{"formula": "S₁₁Sc₇Zr₂", "sg": "No. 12", "xc": "r²SCAN+rVV10", "average voltage vs. Li down to 0.05 V [V]": 0.29, "capacity for lithium uptake on discharge to 0.05 V [mAh/g]": 694, "volume expansion on discharge to 0.05 V vs. Li metal [%]": 90}
{"formula": "Cu₄O₈Ti₃", "sg": "No. 13", "xc": "r²SCAN", "average voltage vs. Li down to 0.05 V [V]": 0.97, "capacity for lithium uptake on discharge to 0.05 V [mAh/g]": 816, "volume expansion on discharge to 0.05 V vs. Li metal [%]": 60}
{"formula": "Nb₂O₈Ta", "sg": "No. 2", "xc": "r²SCAN", "average voltage vs. Li down to 0.05 V [V]": 1.03, "capacity for lithium uptake on discharge to 0.05 V [mAh/g]": 867, "volume expansion on discharge to 0.05 V vs. Li metal [%]": 67}
{"formula": "CuS₄ScZr", "sg": "No. 74", "xc": "r²SCAN", "average voltage vs. Li down to 0.05 V [V]": 0.89, "capacity for lithium uptake on discharge to 0.05 V [mAh/g]": 654, "volume expansion on discharge to 0.05 V vs. Li metal [%]": 70}
{"formula": "Mn₂NiS₄", "sg": "No. 227", "xc": "r²SCAN", "average voltage vs. Li down to 0.05 V [V]": 1.62, "capacity for lithium uptake on discharge to 0.05 V [mAh/g]": 722, "volume expansion on discharge to 0.05 V vs. Li metal [%]": 90}
{"formula": "CrS₄Sc₂", "sg": "No. 141", "xc": "r²SCAN", "average voltage vs. Li down to 0.05 V [V]": 0.67, "capacity for lithium uptake on discharge to 0.05 V [mAh/g]": 794, "volume expansion on discharge to 0.05 V vs. Li metal [%]": 71}
{"formula": "Nb₃S₄", "sg": "No. 186", "xc": "r²SCAN+rVV10", "average voltage vs. Li down to 0.05 V [V]": 1.12, "capacity for lithium uptake on discharge to 0.05 V [mAh/g]": 527, "volume expansion on discharge to 0.05 V vs. Li metal [%]": 90}
{"formula": "Cu₃O₉ScTi₃", "sg": "No. 143", "xc": "r²SCAN", "average voltage vs. Li down to 0.05 V [V]": 0.94, "capacity for lithium uptake on discharge to 0.05 V [mAh/g]": 738, "volume expansion on discharge to 0.05 V vs. Li metal [%]": 53}
{"formula": "CuS₂Y", "sg": "No. 156", "xc": "r²SCAN", "average voltage vs. Li down to 0.05 V [V]": 0.78, "capacity for lithium uptake on discharge to 0.05 V [mAh/g]": 495, "volume expansion on discharge to 0.05 V vs. Li metal [%]": 66}